When an O atom (neighbours Ga at 1.92 Å (which has 4 O), Zn at 2.03 Å (4 O), Zn at 2.07 Å (3 O), In at 2.12 Å (5 O); 2.48 Å from the defect) at an O vacancy (charge 0; the missing O was bonded to 2 In and 1 Zn; nearest metals Zn at 1.7 Å, In at 1.9 Å, In at 2.4 Å, Zn at 2.9 Å and Zn at 3.1 Å) in a-InGaZnO4 (cooling rate 270 K/ps) is calculated with HSE06 ΔSCF on r²SCAN geometries (remark: not checked against measurements; a learned potential made the glass), the O 1s core-level binding energy shift relative to the O average in the defect-free film is 0.55 eV.